We ran HSEsol on GaAl2P3 [P3m1] (at 2 GPa) and found that its computed smallest direct gap is 3.061 eV.